DFT results

SiOCH, modeled as methylated amorphous SiO$_2$ with 2.8 Si-CH$_3$ and 1.4 OH per nm², dicarbonyl(methylcyclopentadienyl)(nitrosyl)molybdenum adsorbed, 1.45 nm² surface unit cell by r²SCAN+rVV10 (remark: one patch of a glass that a learned potential made; the slab may have a lower form) => shortest distance from the molecule's O to the surface's H 1.95 Å, shortest distance from the molecule's N to the surface's H 2.36 Å, net QTAIM (Bader) charge of the adsorbed species 0.01 e
amorphous Si$_3$N$_4$ with 4.3×10¹⁴ cm⁻² NH$_2$ and 4.3×10¹⁴ cm⁻² NH, tricarbonyl(cycloheptatriene)molybdenum adsorbed on a full inhibitor layer of acetylacetone (enol) (bound by Hacac + NH2* → C5H7O2* + NH3; 3.4 per nm²), less one molecule per cell,, 1.16 nm² surface unit cell by r²SCAN+rVV10 (remark: one patch of a glass that a learned potential made; the slab has a lower form) => shortest distance from the molecule's O to the surface's H 2.41 Å, Mo height of the precursor above the pristine layer's top heavy atom 0.8 Å, net QTAIM (Bader) charge of the adsorbed species -0.03 e